DFT results

According to ωB97M-V/SMD//B3LYP-D4, the second transition state in the aqueous oxidation of the Si-Si bond of Si(OSiH3)(SiH3)(OH)-SiH3 (a cluster model of silicon with oxygen) by peracetic acid (3 further explicit waters, etchant at 1 mol/L, multistep oxidation; at this point: Si-O forms, Si-Si breaks, O-O breaks and 2 H transfers) has a Wiberg bond index (WBI) for the Si-Si bond to the departing group of 0.74, an IAO charge on the central Si atom of 1.15 e and an IAO charge on the leaving Si of 0.36 e.

According to ωB97M-V/SMD//B3LYP-D4, the intermediate in the aqueous oxidation of the Si-Si bond of SiH(SiH3)F-SiH3 (a cluster model of silicon) by H2O2 (3 further explicit waters, etchant at 1 mol/L, multistep oxidation; at this point: adduct) has a Wiberg bond index (WBI) for the Si-Si bond to the departing group of 0.95, an IAO charge on the central Si atom of 0.76 e, an IAO charge on the leaving Si of 0.34 e and a WBI(Si–O, new bond) of 0.40.

At the ωB97M-V/SMD//B3LYP-D4 level, the first transition state in the aqueous cleavage of the Si-Si bond of SiH(OH)-SiH2 in the ring SiH(OH)(SiH2)3 (a cluster model of amorphous silicon) by F⁻ (3 further explicit waters, etchant at 1 mol/L, associative path; at this point: Si-F forms) shows a Wiberg bond index (WBI) for the Si-Si bond to the departing group of 0.93, an IAO charge on the central Si atom of 0.78 e, an IAO charge on the leaving Si of 0.15 e and a Wiberg bond index of the forming Si–F bond of 0.20.

According to ωB97M-V/SMD//B3LYP-D4, the transition state in the aqueous oxidation of the Si-Si bond of SiH2-SiH2 in the ring SiH2(SiH2)3 (a cluster model of amorphous silicon) by H2O2 (3 further explicit waters, etchant at 1 mol/L, one-step oxidation; at this point: 2 Si-O bonds form, Si-Si breaks, O-O breaks and 3 H transfers) has a Wiberg bond index (WBI) for the Si-Si bond to the departing group of 0.71, an IAO charge on the central Si atom of 0.55 e, an IAO charge on the leaving Si of 0.14 e and a Wiberg bond index of the forming Si–O bond of 0.46.